[r2SCAN+U] double perovskite Ba₂NiMoO₆: MFP above which phonons contribute half of κ_L at 300 K from the Boltzmann transport equation with r²SCAN+U = 32.1 nm, Γ_4ph/Γ_total of heat-carrying phonons at 300 K (r2SCAN+U, BTE) = 6.9 %
[r2SCAN+U] ZnCo₃Fe₈O₁₆ [P-4m2, no. 115]: MFP above which phonons contribute half of κ_L at 300 K from the Boltzmann transport equation with r²SCAN+U = 187.3 nm, Γ_4ph/Γ_total of heat-carrying phonons at 300 K (r2SCAN+U, BTE) = 4.0 %
[r2SCAN+U] tusionite (MnSn(BO₃)₂): MFP above which phonons contribute half of κ_L at 300 K from the Boltzmann transport equation with r²SCAN+U = 50.0 nm, Γ_4ph/Γ_total of heat-carrying phonons at 300 K (r2SCAN+U, BTE) = 4.5 %
[r2SCAN+U] NiTiTeO₆ [P-31c, no. 163]: MFP above which phonons contribute half of κ_L at 300 K from the Boltzmann transport equation with r²SCAN+U = 38.6 nm, Γ_4ph/Γ_total of heat-carrying phonons at 300 K (r2SCAN+U, BTE) = 6.1 %
[r2SCAN+U] Li₂NiO₂F [C2/m, no. 12]: MFP above which phonons contribute half of κ_L at 300 K from the Boltzmann transport equation with r²SCAN+U = 8.0 nm, Γ_4ph/Γ_total of heat-carrying phonons at 300 K (r2SCAN+U, BTE) = 19.7 %, ratio of polycrystalline (50 nm grains) to single-crystal lattice thermal conductivity at 300 K in r2SCAN+U = 78 %
[r2SCAN+U] ErMnO3 [Pnma]: MFP above which phonons contribute half of κ_L at 300 K from the Boltzmann transport equation with r²SCAN+U = 27.6 nm, Γ_4ph/Γ_total of heat-carrying phonons at 300 K (r2SCAN+U, BTE) = 7.7 %
[r2SCAN+U] NbVO₄ [C2/m, no. 12]: MFP above which phonons contribute half of κ_L at 300 K from the Boltzmann transport equation with r²SCAN+U = 39.9 nm, Γ_4ph/Γ_total of heat-carrying phonons at 300 K (r2SCAN+U, BTE) = 5.4 %
[r2SCAN+U] LiNiMnO₄ [Imma, no. 74]: MFP above which phonons contribute half of κ_L at 300 K from the Boltzmann transport equation with r²SCAN+U = 61.9 nm, Γ_4ph/Γ_total of heat-carrying phonons at 300 K (r2SCAN+U, BTE) = 2.6 %
[r2SCAN+U] Ni₇(PO₄)₆ [P-1, no. 2]: MFP above which phonons contribute half of κ_L at 300 K from the Boltzmann transport equation with r²SCAN+U = 15.7 nm, Γ_4ph/Γ_total of heat-carrying phonons at 300 K (r2SCAN+U, BTE) = 10.9 %
[r2SCAN+U] monoclinic Gd₂MoO₆: MFP above which phonons contribute half of κ_L at 300 K from the Boltzmann transport equation with r²SCAN+U = 26.2 nm, Γ_4ph/Γ_total of heat-carrying phonons at 300 K (r2SCAN+U, BTE) = 5.0 %, Δκ_lat/κ_lat on full isotopic enrichment of every element (r2SCAN+U, 300 K) = 0.4 %
[r2SCAN+U] Zn₂Cr₅(PO₄)₆ [P-1, no. 2]: MFP above which phonons contribute half of κ_L at 300 K from the Boltzmann transport equation with r²SCAN+U = 52.9 nm, Γ_4ph/Γ_total of heat-carrying phonons at 300 K (r2SCAN+U, BTE) = 9.0 %, ratio of polycrystalline (50 nm grains) to single-crystal lattice thermal conductivity at 300 K in r2SCAN+U = 55.6 %
[r2SCAN+U] wolframite NiWO₄: MFP above which phonons contribute half of κ_L at 300 K from the Boltzmann transport equation with r²SCAN+U = 38.1 nm, Γ_4ph/Γ_total of heat-carrying phonons at 300 K (r2SCAN+U, BTE) = 3.5 %
[r2SCAN+U] Li₅Ni₃Ti₂O₁₀ [P-1, no. 2]: MFP above which phonons contribute half of κ_L at 300 K from the Boltzmann transport equation with r²SCAN+U = 31.5 nm, Γ_4ph/Γ_total of heat-carrying phonons at 300 K (r2SCAN+U, BTE) = 7.9 %
[r2SCAN+U] Ca₃Ni₂Ge₃O₁₂ [C2/c, no. 15]: MFP above which phonons contribute half of κ_L at 300 K from the Boltzmann transport equation with r²SCAN+U = 47.1 nm, Γ_4ph/Γ_total of heat-carrying phonons at 300 K (r2SCAN+U, BTE) = 3.5 %
[r2SCAN+U] Mn2CrSbO6 [P21/c]: MFP above which phonons contribute half of κ_L at 300 K from the Boltzmann transport equation with r²SCAN+U = 48.2 nm, Γ_4ph/Γ_total of heat-carrying phonons at 300 K (r2SCAN+U, BTE) = 22.1 %, Δκ_lat/κ_lat on full isotopic enrichment of every element (r2SCAN+U, 300 K) = 0.1 %
[r2SCAN+U] Gd2TiO5 [Pnma]: MFP above which phonons contribute half of κ_L at 300 K from the Boltzmann transport equation with r²SCAN+U = 74.2 nm, Γ_4ph/Γ_total of heat-carrying phonons at 300 K (r2SCAN+U, BTE) = 3.3 %
[r2SCAN+U] V₂WO₆ [P4₂/mnm, no. 136]: MFP above which phonons contribute half of κ_L at 300 K from the Boltzmann transport equation with r²SCAN+U = 32.8 nm, Γ_4ph/Γ_total of heat-carrying phonons at 300 K (r2SCAN+U, BTE) = 4.9 %, Δκ_lat/κ_lat on full isotopic enrichment of every element (r2SCAN+U, 300 K) = 0.53 %
[r2SCAN+U] LiMnVO₄ [Cmcm, no. 63]: MFP above which phonons contribute half of κ_L at 300 K from the Boltzmann transport equation with r²SCAN+U = 22.2 nm, Γ_4ph/Γ_total of heat-carrying phonons at 300 K (r2SCAN+U, BTE) = 6.0 %, ratio of polycrystalline (50 nm grains) to single-crystal lattice thermal conductivity at 300 K in r2SCAN+U = 63.6 %
[r2SCAN+U] BaFe(PO₄)F₂ [P2₁/c, no. 14]: MFP above which phonons contribute half of κ_L at 300 K from the Boltzmann transport equation with r²SCAN+U = 13.1 nm, Γ_4ph/Γ_total of heat-carrying phonons at 300 K (r2SCAN+U, BTE) = 11.2 %
[r2SCAN+U] Ni₃₄Tc₃O₄₀ [I4/mmm, no. 139]: MFP above which phonons contribute half of κ_L at 300 K from the Boltzmann transport equation with r²SCAN+U = 176.2 nm, Γ_4ph/Γ_total of heat-carrying phonons at 300 K (r2SCAN+U, BTE) = 4.8 %
[r2SCAN+U] FeO [C2/c]: MFP above which phonons contribute half of κ_L at 300 K from the Boltzmann transport equation with r²SCAN+U = 19.1 nm, Γ_4ph/Γ_total of heat-carrying phonons at 300 K (r2SCAN+U, BTE) = 7.5 %
[r2SCAN+U] GdFeO3-type BiMnO₃: MFP above which phonons contribute half of κ_L at 300 K from the Boltzmann transport equation with r²SCAN+U = 2.9 nm, Γ_4ph/Γ_total of heat-carrying phonons at 300 K (r2SCAN+U, BTE) = 22.7 %